Within r²SCAN, In1 N1 Zr4 (P2/m, monoclinic) is found to have a bulk modulus K of 122 GPa.
Within r²SCAN, the (211) surface of ZrPt8 (I4/mmm) is found to have a work function of 4.99 eV.
Within r²SCAN, Li2Dy3Ga9 (Immm) is found to have a mass per unit volume of 7.36 g/cc, an E_compound − E_competing phases of 52 meV atom⁻¹ and an electronic DOS g(EF) of 0.38 per eV per atom.
As3 Rb1 Sn3 (Pnma, orthorhombic) was studied in DD-RSH-CAM with spin-orbit coupling, where its calculated excess of the smallest direct bandgap over the fundamental bandgap at the DD-RSH-CAM level equals 0.12 eV.
Within AMSET without the carriers' screening of phonons (r²SCAN's bands fitted to HSE06's, with spin-orbit coupling), Cu2ZnSiTe4 (I-4) (temperature: 600, bands: hse06, carriers: electrons, doping: 19) is found to have an inverse electron lifetime due to polar phonons in the impurity-free crystal at 600 K of 26.6 per ps and an AMSET-predicted Seebeck coefficient α at 600 K for 10¹⁹ cm⁻³ electron doping of -291 μV K⁻¹.
Within r²SCAN, the (100) surface of Tl2PbZrS4 (C2/c) (remark: may be polar) is found to have a surface formation energy of 0.66 J/m^2.
Within AMSET without the carriers' screening of phonons (r²SCAN's bands fitted to HSE06's, with spin-orbit coupling), As1 Ge1 P1 Zn1 (I212121, orthorhombic) is found to have a doping-optimised p-type AMSET power factor along the most favourable axis at 600 K of 49.1 μW/(cm K²), a σ (p = 10¹⁹ cm⁻³, 600 K, AMSET) of 144 S/cm and a μh (p = 10¹⁹ cm⁻³, 600 K, AMSET) of 90 cm²/Vs.
GeTe2 (P-3m1) was studied in r²SCAN+D4, where its magnetization M equals 0.00 μB per atom.